DFT results

pristine W(110), C atom (in C5H5; bonded to H and 2 C, and to W of the surface; C-C 1.47 to 1.48 Å, C-surface W 2.36 Å; one of 2 alike) of the adsorbed product of the step CoCp2 → Co(C5H5)* + C5H5*, at a coverage of 0.88/nm² | r²SCAN ΔSCF on r²SCAN+rVV10 geometries (remark: its lab check passed, but had no case like this; the product may have lower forms) | C 1s core-level binding energy relative to EF (calibrated against one experimental peak): 284.21 eV
CH3OH* → CH3* + OH* on PF3-precovered Mo(110) (3.6 PF3/nm²), periodic surface cell of 1.12 square nanometres | optB88-vdW//rev-vdW-DF2 (remark: not checked against measurements) | ΔE_rxn (species adsorbed separately): -1.79 eV
α-cristobalite SiO2(101) surface with 4.9 single silanol groups per nm², band of the Si-O stretch of OH bonded to Mg and Si (one mode per cell) at the reacting site after the step Mg-O-H* + Hf(NMe2)4 → Mg-O-Hf(NMe2)3* + HNMe2 (earlier: MgCp2 binds at O-H and loses Cp as CpH, then H2O replaces the grafted group's Cp with OH, releasing CpH), slab model with a cell area of 1.6 nm² | rev-vdW-DF2 (remark: such values missed their lab check in r2SCAN+rVV10; the product may have lower forms) | harmonic normal-mode frequency: 819 1/cm
bixbyite indium oxide (No. 206), Al-for-In substitution complexed with an Al-for-In substitution (Al_In–Al_In), charge +1, spin 1/2, on the In site with 6 O at a mean 2.18 Å and the In site with 6 O at a mean 2.19 Å, about C1 symmetry, nucleus: In with 6 O at 2.11 to 2.32 Å, 2.32 Å from the atom with the most spin | PBEsol on HSE06 geometries | CQ(¹¹⁵In): -150 MHz | N↑ − N↓ in the atom's Voronoi cell: -0.003 electrons
pristine Ta(110), Ge atom (in GeH; bonded to H, and to 4 Ta of the surface) of reacted GeH4 (split into GeH (on Ta) and 3 × H (on Ta)), at a coverage of 0.81/nm² | PBEsol ΔSCF on r²SCAN+rVV10 geometries (remark: its lab check passed, but had no case like this; a 3p hole stands in for the 3d one; other products may be lower) | Ge 3d5/2 core-level binding energy relative to EF (calibrated against one experimental peak): 28.27 eV
tetragonal Al3 Ru2 (No. 139), isolated 1.43 nm thick (001) slab, conduction along [010] at 300 K, partitioned by atomic-sphere projection weights, slab of 10 atomic layers cleaved to leave Al 1.26 Å above the underlying Ru plane on each face | DFT-r2SCAN | ballistic conductance projected onto layer 1 from the top (Al), normalised to the total: 2.0 % | ballistic conductance projected onto layer 2 from the top (Ru), normalised to the total: 25.7 % | ballistic conductance projected onto layer 3 from the top (Al), normalised to the total: 1.1 % | ballistic conductance projected onto layer 4 from the top (Ru), normalised to the total: 19.3 % | ballistic conductance projected onto layer 5 from the top (Al), normalised to the total: 1.9 % | ballistic conductance projected onto layer 6 from the top (Al), normalised to the total: 1.9 %
interstitial H near the interface of nitrided SiO2 on 4H-SiC(11-20), distance to interface 2 = 4.9 Å, in a-SiO2, CN(O) = 1 at q = +1, CN(Si) = 1 at q = -1 | DFT-HSE06 (remark: one site in one model; shallow levels aren't counted; its depth differs with its charge) | lowest-formation-energy charge state with the Fermi level at the valence band edge of 4H-SiC: 1 e | stable defect charge in the n-type limit (EF = E_CBM) of 4H-SiC: -1 e
orthorhombic silicon carbodiimide nitride (No. 41), Ag-for-Si substitution (Ag_Si) | DFT-HSE06 | nearest-neighbour Ag–C distance, charge state +2: 1.98 Å | off-center displacement of Ag (charge state +2): 1.93 Å | nearest-neighbour Ag–C distance, charge state +1: 1.96 Å | off-center displacement of Ag (charge state +1): 1.95 Å | nearest-neighbour Ag–N distance, charge state -1: 2.01 Å | off-center displacement of Ag (charge state -1): 0.60 Å
aqueous [Pd(HSO4)(H2O)3]⁺, square planar, singlet, ligand bound by 1 sulfuryl O, protonated at sulfuryl O; ligand, in any protonation state: sulfate | B3LYP-D4/C-PCM with no outer waters | O–H distance for the bond involving the most positive hydrogen atom: 0.976 Å | ZPE correction: 278.6 kJ/mol | coordination number of Pd: 4
excess Ti atom in non-crystalline HfAl2O5, EF at midgap | DFT-r2SCAN (remark: not checked against measurements; a learned potential made the glass) | q of the most stable charge state: 4 e
aqueous oxidation of the Ge-H bond of GeH3-H by peracetic acid with HF, 3 extra explicit H2O, preassociated etchant at 1 mol/L, concerted oxidation | ωB97M-V/C-PCM//B3LYP-D4 (remark: this method missed its lab check; B3LYP-D4 and ωB97M-V disagree, so the saddle may be misplaced; probably too high, as this functional overestimates saddles with a long O-O bond; ωB97M-V's barriers for Ge and SiGe are far above those from measured etch rates) | Gibbs free energy of activation ΔG‡ at 25 °C for the greatest climb from the reactants or any previously reached minimum: 147.2 kJ/mol | decadic logarithm of the Eyring–Polanyi rate per bond in s⁻¹ at 25 °C with the pre-formed etchant complex at 1 mol dm⁻³: -13.0
amorphous oxide of In and Zn in the atomic ratio 1:3, O atom (bonded to 3 In and 1 Zn at 1.88 to 2.36 Å), pristine structure from quench run 6 | LAK on r²SCAN geometries (remark: such values missed their lab check; a learned potential made the glass) | ¹⁷O NMR quadrupolar coupling parameter C_Q: 2.93 MHz
individual Sb atom on the (100) surface of Au | DFT-PBEsol (remark: not checked against measurements) | adsorption energy referenced to the isolated gas-phase atom (negative if bound): -4.145 eV
monoclinic zirconia, Se-for-O substitution (Se_O), charge +1, spin 1/2, on the O site with 3 Zr at a mean 2.09 Å, about C1 symmetry, nucleus: O with 4 Zr at 2.14 to 2.36 Å, 2.96 Å from the atom with the most spin | PBEsol on HSE06 geometries (remark: this charge is never the stable one) | isotropic ¹⁷O HFCC: -8.35 MHz | electron–nuclear dipolar coupling constant T for ¹⁷O (A∥ = A_iso + 2T): -2.87 MHz | quadrupolar coupling constant χ of oxygen-17: -0.83 MHz | N↑ − N↓ in the atom's Voronoi cell: 0.020 electrons
Li-doped ZnSe (F-43m, 3.4×10²⁰ cm⁻³, 1.56% of Zn sites substituted), periodic charge-neutral doping, pristine r2SCAN lattice constants, SOC not included | LAK on r²SCAN geometries (remark: not checked against measurements) | impurity scattering potential for holes (rms matrix element times cell volume) at q = 0.48 Å⁻¹ and 0.13 eV from the valence band edge: 25 eV Å³
one C atom on free-standing pristine monolayer h-BN, at a site where it displaces an atom of the sheet | r²SCAN+rVV10 (remark: bonds of the sheet break open) | out-of-plane distance from the sheet's midplane: 0.46 Å | lateral dist. to defect center: 1.57 Å | nearest-neighbour C(guest)–N(sheet) separation: 1.35 Å | nearest-neighbour C(guest)–B(sheet) separation: 1.55 Å